DFT (LDA) predicts that tetragonal BeCdGe₂As₄ in #82 (remark: doubtful: it includes the strain energy of another functional's geometry) has an alloy formation enthalpy from the I4̄2d parent compounds CdGeAs₂ and BeGeAs₂ of 26.18 meV per atom.